BaLuAuTe3 [Cmcm]
functional: optPBE-vdW
volume per atom: 32.1 Å³/atom

Cr5VW2 [C2]
functional: r²SCAN
remark: doubtful: the reference from which the result counts may be unsound
heat of formation: 0.19 eV atom⁻¹

CrGa6La2(110) slab [Fm-3m], film thickness 9.4 Å
functional: HSE06
remark: not the ground state; doubtful: it includes the strain energy of another functional's geometry
E_surf: 1.06 J m-2

CrMnAl2 [P4mm], (110) surface, 10.2 Å film
functional: r2SCAN+rVV10
work function: 4.65 eV

ZnCN2 [I-42d], (110) surface, 9.3 Å film
functional: HISS
computed direct band gap: 5.601 eV

ordered FeTe1.5Se0.5 [Pm], neutral point defect Va_{Se}, 24 atoms/cell
functional: HSE06
computed max. energy gap near E_F: 1.142 eV
computed gap between the highest occupied and lowest unoccupied levels: 1.142 eV

PtGe2 [Pnnm], Ag substituting for Pt, 1 in 8
functional: HSE06
density of states within about 0.4 eV of the Fermi energy: 0.264 states/eV per atom

C15 Co2Ti, point defect Ta_{Co}, 1 in every 16 substituted
functional: LDA
density of states within about 0.4 eV of the Fermi energy: 1.391 states/eV per atom

Ir2Sn3(110) slab [C2/c], film thickness 10.3 Å
functional: HSE12
work function: 4.52 eV

AuPd2Zr2(001) slab [Cmcm], film thickness 9.7 Å
functional: HSE06
work function: 3.97 eV

S2Sc3(0001) slab [R-3c], film thickness 11.7 Å
functional: r2SCAN+D3(BJ)
work function: 4.09 eV

rhombohedral bismuth selenide, point defect Sb_{Se} (3-fold site), 1 in every 21 substituted
functional: HSE06+D3(BJ)
remark: doubtful: it includes the strain energy of another functional's geometry
substitutional energy: 1.52 eV

Al5CdCo6Si3 [P31m], two widely spaced dopants
functional: HSE06
density of states within about 0.4 eV of the Fermi energy: 0.423 states/eV per atom

ordered Cd0.2Hg0.8Se0.2Te0.8(010) slab [Imm2], film thickness 9.1 Å
functional: HSE06
computed band gap: 1.30 eV

GdPtSi(110) slab [I41md], film thickness 4.3 Å
functional: HISS
density of states within about 0.2 eV of the Fermi energy: 0.484 states/eV per atom
spin polarisation in the vicinity of the Fermi level: 56.97 %
maximum spin magnetic moment on a single atom: 7.194 μ_B

MgAuCu2 [I4/mmm], (100) surface, 5.8 Å film
functional: GGA-PBEsol
remark: doubtful: the k-mesh, or the interpolation on it, may be too coarse
work function: 4.28 eV